| Formula | System | Functional | Remark | Nuclear quadrupole coupling constant C_Q of ¹⁷O [MHz] |
|---|---|---|---|---|
| a-Ga-Zn-O (cation ratio Ga:Zn = 5:1) | O atom (bonded to 3 Ga; 3.27 Å from the defect) at interstitial H (charge -1; as H on metal; nearest metals Zn at 1.7 Å, Ga at 1.7 Å, Ga at 2.6 Å, Ga at 2.6 Å and Ga at 3.3 Å) | HSE06 on r2SCAN geometries | such values missed their lab check; a learned potential made the glass; usually not the lowest form at this charge | 5.80 |
| a-Ga-Zn-O (cation ratio Ga:Zn = 2:1) | O atom (bonded to 3 Ga and 1 Zn; to 3 Ga without the defect; 2.80 Å from the defect) at an O vacancy (charge +2; the missing O was bonded to 2 Ga and 1 Zn; nearest metals Ga at 1.9 Å, Ga at 2.0 Å, Zn at 2.0 Å, Zn at 3.2 Å and Ga at 3.3 Å) | HSE06 on r2SCAN geometries | such values missed their lab check; a learned potential made the glass; includes a lasting rearrangement of the glass; the sign means little, as η is near 1 | -2.90 |
| a-InGaZnO (In:Ga:Zn = 4:1:1) | O atom (bonded to 2 In and 1 Zn; 3.60 Å from the defect) at interstitial H (charge -1; as a hydroxyl; nearest metals In at 2.5 Å, In at 2.5 Å, Zn at 2.5 Å, In at 2.8 Å and In at 3.0 Å) | HSE06 on r2SCAN geometries | such values missed their lab check; a learned potential made the glass; metals trap two of the electrons, and in HSE06 such forms are almost never as stable as charge +1; includes a lasting rearrangement of the glass; the sign means little, as η is near 1 | -5.85 |
| amorphous In-Ga-Zn oxide (In:Ga:Zn = 2:3:1) | O atom (bonded to 2 In and 1 Zn at 1.89 to 2.20 Å), defect-free, quenched sample 3 | r2SCAN with semicore states | such values missed their lab check; a learned potential made the glass | 6.86 |